1. Sr4Sn2TeSe5 [C2/m]: GGA-PBEsol formation energy -1.4 eV atom⁻¹
2. Nb4WCN4 [P-6m2]: PET-OMat-S (machine-learned potential) formation energy -0.8 eV atom⁻¹
3. HfSnSe4 [C2/m]: r²SCAN (remark: doubtful: it includes the strain energy of another functional's geometry) formation energy -0.9 eV atom⁻¹
4. delafossite CuGaO2 [R-3m]: GGA-PBEsol formation energy -1.4 eV atom⁻¹